DFT results

optB86b-vdW gives a (001) surface slab of TiTaSn (roughly 7 angstroms thick) an electron work function of 4.3 eV.

rMS-RPBEl predicts that the (101̄0) hexagonal Y₃CoAl₃Sn₂ surface (#189) (6.2 Å thick) has an electron work function of 3.5 eV.

DFT (PBEsol) gives a (100) surface slab of BaSrAu₄ (thickness ≈ 7 Å, indexed as {11-20} in the underlying hexagonal cell, Cu substituted for the outermost Au) an electron work function of 3.0 eV.

WC gives the (0001) hexagonal Pt₃In surface (#194) (4.6 Å thick) an electron work function of 5.1 eV.

r2SCAN meta-GGA gives the (112̄0) hexagonal TaW₃N₄ surface (#187) (7.2 Å thick) an electron work function of 4.6 eV.

BEEF-vdW gives the (001) surface of Y3Se2S2 (C2/m) (6.8 Å film) an electron work function of 4.0 eV.

DFT (PBEsol) predicts that the (100) orthorhombic Fe₂PdAl₂B₂ surface (#65) (4.3 Å thick) has an electron work function of 4.7 eV.

DFT (PBEsol) gives the (100) orthorhombic NbW₄Mo₂ surface (#42) (7.9 Å thick) an electron work function of 4.2 eV.

DFT-LDA gives the (110) tetragonal FeCoNi₃ surface (#107) (6.9 Å thick) an electron work function of 5.1 eV.

DFT (PBEsol) predicts that the (112̄0) trigonal BaMgAu₂Al₂ surface (#164) (4.5 Å thick) has an electron work function of 3.7 eV.

HSE06 hybrid DFT gives the (101) surface of Sc5Ag4Zn (P4/mmm) (6.6 Å film) an electron work function of 3.3 eV.

BEEF-vdW gives the (010) orthorhombic Ba₅Ca surface (#38) (8.5 Å thick) an electron work function of 2.6 eV.

DFT-LDA predicts that the (11-20) surface of Ti2PtAgAl2 (P-6m2) (8.8 Å film) has an electron work function of 4.9 eV.

HSE06 hybrid DFT predicts that the (100) tetragonal LaIrRhSnP surface (#129) (4.1 Å thick) has an electron work function of 4.0 eV.

HSE06 hybrid DFT predicts that the (100) orthorhombic SrAg₄Ge₂ surface (#65) (8.8 Å thick) has an electron work function of 3.7 eV.

HSE06 hybrid DFT predicts that a (010) surface slab of WIrCo₂ (~9 Å thick ({10-10} of the parent hexagonal lattice)) (remark: doubtful) has an electron work function of 5.0 eV.

r2SCAN meta-GGA predicts that the (111) cubic Rb₂WBr₆ surface (#225) (11.9 Å thick) has an electron work function of 4.2 eV.

HSE06 hybrid DFT predicts that the (100) face of orthorhombic iron monoboride (FeB) (#63) (8.5 Å thick) (remark: doubtful) has an electron work function of 4.4 eV. Measurements on FeB (Pnma) find a work function of 3.6 eV.

optB88-vdW gives the (110) cubic HfAuCuIn surface (#216) (9.2 Å thick) an electron work function of 4.8 eV.

r2SCAN meta-GGA predicts that the (10-10) surface of ScPd6Sn2 (P-62m) (12.9 Å film) has an electron work function of 4.7 eV.

r2SCAN+SOC predicts that the (100) orthorhombic WPt₅ surface (#65) (5.8 Å thick) has an electron work function of 5.3 eV.

HSE06 hybrid DFT gives the (10-10) surface of PdNiCu2 (R-3m) (5.2 Å film) (remark: doubtful) an electron work function of 4.4 eV.

DFT-LDA gives a (110) surface slab of Au₂Al (ca. 10 Å thick, outermost gold exchanged for mercury) an electron work function of 4.5 eV.

SG4 predicts that a (001) surface slab of TiGa₂ (roughly 12 angstroms thick) has an electron work function of 4.0 eV.